| compound | case | theory | remark | result |
|---|---|---|---|---|
| gas-phase reaction SiMe3(NHMe) → SiHMe3 + HN=CH2 | - | PBE0-D3(BJ) | not checked against measurements | H_TS − H_reactants at 298 K, single step 328.0 kJ mol⁻¹; S_TS − S_reactants at 298 K and 1 bar, single step -23 J/(mol K) |
| gas-phase reaction Hf(MeCp)2Me(OMe) + NH3 → Hf(MeCp)2(NH2)(OMe) + CH4 | - | r²SCAN-D4//PBE0-D3(BJ) | not checked against measurements; the barrier from the reactants' complex may be much higher | single-step enthalpy barrier at 298 K from separated reactants 88.0 kJ mol⁻¹ |
| gas-phase reaction CH3CH2NHCH3 → CH3NH2 + C2H4 | - | r²SCAN-D4//PBE0-D3(BJ) | the same calculation in ωB97M-V missed its lab check on main-group barriers | transition-state enthalpy relative to reactants at 298 K, one step 265.2 kJ mol⁻¹ |
| gas-phase reaction Rh(cod)Cp → Rh(cyclo[CH2CH2CHCHCH2CHCHCH]) + CpH | cod: 1,5-cyclooctadiene | ωB97M(2)//PBE0-D3(BJ) | the same calculation in ωB97M-V missed its lab check on main-group barriers; the saddle lies below the separated products | transition-state enthalpy relative to reactants at 298 K, one step 357.5 kJ mol⁻¹ |
| reaction of BCl3 with SiH4 to form BCl2SiH3 and HCl in the gas phase | - | PBE0-D3(BJ)//ωB97X-D3(BJ) | not checked against measurements | activation enthalpy ΔH‡ at 298 K for the singlet pathway from isolated reactants 158.9 kJ mol⁻¹ |
| gas-phase reaction ZnMe2 + H2S → ZnMe(SH) + CH4 | - | CCSD(T)//PBE0-D3(BJ) | not checked against measurements; the barrier from the reactants' complex may be much higher | single-step enthalpy barrier at 298 K from separated reactants 80.3 kJ mol⁻¹ |
| gas-phase reaction InCl2(NHtBu) → InCl2(NH2) + Me2C=CH2 | - | ωB97M-V//PBE0-D3(BJ) | not checked against measurements; unsure, as CCSD(T) disagrees; spin-contaminated | H_TS − H_reactants at 298 K, single step 295.0 kJ mol⁻¹; Δ‡G (one step, 298 K, 1 bar) 294 kJ mol⁻¹; Δ‡G (one step, 500 K, 1 bar) 293 kJ mol⁻¹; Δ‡G (one step, 700 K, 1 bar) 292 kJ mol⁻¹ |
| gas-phase reaction HfCp2Me2 + NH3 → HfCpMe2(NH2) + CpH | - | r²SCAN-D4//PBE0-D3(BJ) | not checked against measurements; the barrier from the reactants' complex may be much higher | single-step enthalpy barrier at 298 K from separated reactants 120.4 kJ mol⁻¹ |
| the gas-phase reaction Al(CH3CH(CH3)O)(CH3)2 + Si(OH)(OSiH3)3 → Al(CH3CH(CH3)O)(CH3)(OH) + Si(CH3)(OSiH3)3 | second reactant: a molecular model of a lone silanol; surface modeled: silica | ωB97M-V//ωB97X-D3(BJ) | not checked against measurements | activation enthalpy ΔH‡ at 298 K for the singlet pathway from isolated reactants 16.6 kJ mol⁻¹ |
| gas-phase protolysis Mo(N(CH3)2)4 + CH3OH → Mo(N(CH3)2)3(CH3O) + HN(CH3)2 | - | ωB97M-V//ωB97X-D3(BJ) | this method missed its lab check on activation energies | activation enthalpy ΔH‡ at 298 K for the singlet pathway from isolated reactants 7.7 kJ mol⁻¹ |
| gas-phase reaction Si(CH3)2(N(CH3)2)2 + SiCl(OSiH3)3 → SiCl(CH3)2(N(CH3)2) + Si(OSiH3)3(N(CH3)2) | second reactant: a molecular model of a chloride; surface modeled: silica | r²SCAN-D4//ωB97X-D3(BJ) | not checked against measurements; part of the path wasn't followed, so the barrier may be higher | activation enthalpy ΔH‡ at 298 K for the singlet pathway from isolated reactants 85.6 kJ mol⁻¹ |
| gas-phase reaction MoCp2H2 + NH3 → MoCp2H(NH2) + H2 | - | ωB97M(2)//PBE0-D3(BJ) | not checked against measurements; the barrier from the reactants' complex may be much higher | single-step enthalpy barrier at 298 K from separated reactants 277.2 kJ mol⁻¹ |
| gas-phase reaction GeCl4 + HF → GeFCl3 + HCl | - | PBE0-D3(BJ) | not checked against measurements; the barrier from the reactants' complex may be much higher | single-step enthalpy barrier at 298 K from separated reactants 107.9 kJ mol⁻¹; ΔS‡ (298 K, 1 bar), one step, relative to separated reactants -128 J/(mol K) |
| gas-phase reaction SiH3N(C(CH3)(NCH(CH3)2))(CH(CH3)2) → HiPr-amd + SiH2 | HiPr-amd: N,N'-diisopropylacetamidine | optB88-vdW//PBE0-D3(BJ) | the same calculation in ωB97M-V missed its lab check on main-group barriers; the saddle lies below the separated products | transition-state enthalpy relative to reactants at 298 K, one step 122.9 kJ mol⁻¹ |
| gas-phase protolysis Ir(MeCp)(chd) + CH3OH → Ir(CH3O)(chd) + MeCpH | MeCpH: 1-methylcyclopentadiene, chd: 1,3-cyclohexadiene | PW6B95-D3(BJ)//ωB97X-D3(BJ) | the same calculation in ωB97M-V missed its lab check on activation energies; the saddle lies below the separated products | activation enthalpy ΔH‡ at 298 K for the singlet pathway from isolated reactants 147.3 kJ mol⁻¹ |
| the gas-phase reaction Ti(C5Me5)(OMe)3 + HF → TiF(OMe)3 + C5Me5H | - | ωB97M-V//PBE0-D3(BJ) | not checked against measurements; the barrier from the reactants' complex may be much higher | single-step enthalpy barrier at 298 K from separated reactants 78.4 kJ mol⁻¹; Gibbs free energy of activation at 298 K and 1 bar (one step, relative to separated reactants) 121 kJ mol⁻¹; Gibbs free energy of activation at 500 K and 1 bar (one step, relative to separated reactants) 151 kJ mol⁻¹; Gibbs free energy of activation at 700 K and 1 bar (one step, relative to separated reactants) 182 kJ mol⁻¹ |
| gas-phase reaction SiH4 → SiH2 + H2 | - | CCSD(T)//PBE0-D3(BJ) | the same calculation in ωB97M-V missed its lab check | H_TS − H_reactants at 298 K, single step 238.6 kJ mol⁻¹ |
| gas-phase reaction La(NMe2)3 → LaH(NMe2)2 + MeN=CH2 | - | CCSD(T)//PBE0-D3(BJ) | not checked against measurements; the saddle lies below the separated products | H_TS − H_reactants at 298 K, single step 107.2 kJ mol⁻¹ |
| gas-phase reaction Ru(chd)(CO)2 + Si(NH2)(OSiH3)3 → RuH(NHSi(OSiH3)3)(chd)(CO)2 | second reactant: a molecular model of an amino group on oxide; surface modeled: silicon oxynitride; chd: 1,3-cyclohexadiene | PW6B95-D3(BJ)//ωB97X-D3(BJ) | not checked against measurements | activation enthalpy ΔH‡ at 298 K for the singlet pathway from isolated reactants 65.9 kJ mol⁻¹ |
| the gas-phase reaction C6H5NH2 + Si(NH2)(OSiH3)3 → NH3 + Si(OSiH3)3(NHC6H5) | second reactant: a molecular model of an amino group on oxide; surface modeled: silicon oxynitride | ωB97M-V//ωB97X-D3(BJ) | not checked against measurements | activation enthalpy ΔH‡ at 298 K for the singlet pathway from isolated reactants 106.8 kJ mol⁻¹ |
| gas-phase reaction AlH2Br → AlH + HBr | - | CCSD(T)//PBE0-D3(BJ) | not checked against measurements | H_TS − H_reactants at 298 K, single step 281.7 kJ mol⁻¹ |
| gas-phase reaction BHF2 → BF + HF | - | PBE0-D3(BJ) | the same calculation in ωB97M-V missed its lab check on main-group barriers | transition-state enthalpy relative to reactants at 298 K, one step 418.6 kJ mol⁻¹; transition-state entropy relative to reactants at 298 K and 1 bar, one step 15 J/(mol K) |
| gas-phase reaction Sn(OEt)2 → SnH(OEt) + MeCHO | - | CCSD(T)//PBE0-D3(BJ) | not checked against measurements; the saddle lies below the separated products | H_TS − H_reactants at 298 K, single step 129.0 kJ mol⁻¹ |
| gas-phase reaction Sc(OiPr)3 + NH3 → Sc(NH2)(OiPr)2 + iPrOH | - | r²SCAN-D4//PBE0-D3(BJ) | not checked against measurements; the saddle lies below the separated products; the reactants first form a complex; the barrier from the reactants' complex may be much higher | single-step enthalpy barrier at 298 K from separated reactants -34.9 kJ mol⁻¹ |